crystal & case & method & remark & mean Born effective charge of O along a [e] & mean Born effective charge of O along b [e] & mean Born effective charge of O along c [e] \\
\hline
Al-substituted rutile TiO2 (16-f.u. supercell, 2 Al_Ti, 1 oxygen vacancy) & lowest arrangement found, (110) film at 0% biaxial strain, space group Fmm2, the ideal rutile cell's axes a ≤ b & PBEsol on r²SCAN+rVV10 geometries & not checked against measurements; for one orientation of the dopants & -2.73 & -2.73 & -3.44 \\
perovskite phase of BaSnO3 & (111)-oriented film under +2% biaxial strain, space group R-3m, pseudocubic setting with a ≤ b ≤ c & PBEsol on r²SCAN+rVV10 geometries & not checked against measurements; functionals give different space groups & -2.41 & -2.41 & -2.41 \\
Be-alloyed rock-salt MgO containing 3 Be in place of Mg per 16 formula units & minimum-energy configuration among those sampled, fully optimized, Cm symmetry, a ≤ b ≤ c in pseudocubic notation & PBEsol on r²SCAN+rVV10 geometries & not checked against measurements & -1.94 & -1.94 & -1.94 \\
rutile TiO2/HfO2 (100) superlattice & 1 and 1 cation planes in turn, stress-free, space group Cmm2, the ideal rutile cell's axes & PBEsol on r²SCAN+rVV10 geometries & not checked against measurements & -2.85 & -2.85 & -3.06 \\